First-principles data

1. Si27C18O45H54 supercell representing low-k OSG (SiCOH) with 2 terminal methyls per 3 Si, reaction Si-O + NH3 → Si-NH2 + H-O of one molecule with one Si-O bond, saddle-point geometry for one typical bond, originally r(Si–O) = 1.61 Å, θ(Si–O–Si) = 145°, CN(attacked Si) = 4 O, CN(leaving O) = 2 Si: r2SCAN+rVV10 (remark: the glass is a bond-switching model) imaginary vibrational frequency with the remaining glass atoms frozen 413 cm⁻¹, Si–O distance (attacked atom to leaving atom) 2.29 angstrom, separation between the Si under attack and the incoming molecule's N 1.83 angstrom, N–H distance (N from the molecule, H the transferred atom) 1.15 angstrom, distance of the transferred hydrogen atom from the leaving oxygen atom 1.33 angstrom
2. α-cristobalite SiO2(101) with 4.9 single silanols per nm², band of the O-H stretch of OH bonded to Hf (the 3rd highest in wavenumber of 3 such; one mode per cell) at the reacting site before the step Hf-O-H* + SiCl4 → Hf-O-SiCl3* + HCl (earlier: HfCl4 binds at O-H and loses Cl as HCl, then H2O replaces the grafted group's Cl with OH, releasing HCl (three times)), 1.6 nm² cell: r2SCAN+rVV10 (remark: not checked against measurements) infrared band strength per cell for out-of-plane polarisation 19 km/mol
3. amorphous In-Zn-O with In:Zn = 1:1, In atom (bonded to 6 O at 2.13 to 2.28 Å), quenched structure 4, no defects: r2SCAN with semicore states (remark: such values missed their lab check, which had only other elements; a learned potential made the glass; the sign means little, as η is near 1) QCC C_Q for In-115 -93 MHz
4. amorphous Si3N4 surface with 4.3 NH2 nm⁻² and 4.3 NH nm⁻², tricarbonyl(1,3-cyclohexadiene)ruthenium adsorbed on a full inhibitor layer of acetylacetone (enol) (bound by Hacac + NH2* → C5H7O2* + NH3; 3.4 per nm²), slab cell with a surface area of 1.16 nm²: transition-state theory on HSE06-D3(BJ)//r2SCAN+rVV10 (remark: not checked against measurements; one patch of a glass that a learned potential made; the slab has a lower form; with estimated vibrations) common logarithm of k_des in s⁻¹ for the molecularly adsorbed species leaving intact at 150 °C 12.0
5. the gas-phase dissociation Te(SH)2 → Te(SH) + SH: ωB97M-V//ωB97X-D3(BJ) (remark: not checked against measurements) energy required to break the bond at T = 0 K 2.15 eV
6. YNiAl (space group P-62m, hexagonal), relaxed using the r2SCAN functional: DFT (PBEsol) average Fermi velocity 3.71 ×10⁵ m/s
7. B4 ZnO, silver incorporated on the zinc sublattice, charge +1, spin 1, about Cs symmetry, nucleus: Zn with 4 O at 1.95 to 2.03 Å, 3.24 Å from the atom with the most spin: PBEsol on HSE06 geometries (remark: the isotropic part lacks core polarization) isotropic hyperfine coupling constant of ⁶⁷Zn -3.84 MHz, axial hyperfine parameter b(⁶⁷Zn) (where A∥ = a + 2b) 0.54 MHz
8. InGaZnO4 (space group P2/m, monoclinic), manganese incorporated on the gallium sublattice, Ga and Zn ordered in rows, charge +1, spin 3/2, about Cs symmetry, nucleus: O with 1 Mn at 1.85 Å, 1 Ga at 1.90 Å and 1 Zn at 2.07 Å, 1.85 Å from the atom with the most spin, mean of 2 alike: HSE06 hybrid DFT smallest-magnitude principal value of the ¹⁷O hyperfine tensor -1.47 MHz, oxygen-17 hyperfine interaction tensor eigenvalue with the middle absolute value -14.7 MHz, ¹⁷O principal hyperfine coupling constant (largest in magnitude) -15.6 MHz, core-polarization contribution to the ¹⁷O isotropic hyperfine coupling constant 0.93 MHz
9. bare (0001) surface of hexagonal La2O3, top La atom (originally bonded to 6 O) carrying 1 OCH3 (the surface has 1 H on its O atoms), A = 1.20 nm² per surface cell: r2SCAN+rVV10 Bader charge of the La atom 2.12 e, overall QTAIM (Bader) charge of the ligands -0.76 e, La atom outward displacement 0.07 angstrom, d_min(La–surface) 2.30 angstrom, number of remaining La–surface bonds 6
10. gaseous CHClBrI, name: bromochloroiodomethane: ωB97M-V//ωB97X-D3(BJ) vertical ionization energy 9.72 eV
11. clean Au(111), ordered monolayer of the carboxylic acid C5H10O2 (R-COOH → RCOO* + ½ H2, R = butyl), grafting density 3.92 molecules/nm², 2 per simulation cell: BEEF-vdW on rev-vdW-DF2 geometries (remark: this kind of calculation missed its lab check; such changes were mostly too negative; without the herringbone reconstruction) work function difference (coated minus uncoated) -0.48 eV
12. Al (space group Fm-3m), in compression along [110], other stresses relaxed: r2SCAN meta-GGA Al–Al bond length (most elongated bond, 10% compressive strain) 2.892 angstrom, Al–Al bond length (most elongated bond, 12% compressive strain) 2.907 angstrom
13. clean TiN(100) slab, surface Ti atom (bonded to 5 N, and to S of the adsorbate; 0.1 Å below the adsorbate-free surface's top heavy atom) beside intact adsorbed BuSH, at a coverage of 0.86/nm²: PBEsol ΔSCF on r2SCAN+rVV10 geometries (remark: its lab check passed, but had no case like this; its calibration, in a metal, may not carry over) BE(Ti 2p3/2) relative to the Fermi edge with single-line experimental calibration 454.81 eV
14. first transition state in the aqueous cleavage of the Si-O bond of Si(OH)2(O⁻)-OSiH3 (a cluster model of SiO2 in an alkali) by HF, 3 further explicit waters, etchant at 1 mol/L, associative path; at this point: Si-F forms: ωB97M-V/SMD//B3LYP-D4 Si–O(leaving group) Wiberg bond index 0.62, IAO partial charge of the central Si 1.90 e, IAO charge q(O) of the leaving atom -1.04 e, Si-F Wiberg bond order (forming bond) 0.23
15. an isolated pair of neutral Cl and Ge atoms, lowest electronic state found, relative to the separate atoms: scalar-relativistic Hartree-Fock (remark: not checked against measurements) interaction energy at a separation of 1.1 Å 60.02 eV, interaction energy at a separation of 1.2 Å 38.97 eV, interaction energy at a separation of 1.3 Å 24.44 eV, interaction energy at a separation of 1.4 Å 14.58 eV, interaction energy at a separation of 1.5 Å 8.005 eV, interaction energy at a separation of 1.6 Å 3.702 eV
16. Sc-doped wurtzite AlN (25% of cations replaced), dopants in full columns along [0001], no external stress, supercell composition Al36Sc12N48: HSE06 on r2SCAN+rVV10 geometries (remark: this method missed its lab check) computed band-gap energy (counting any defect levels) 4.76 eV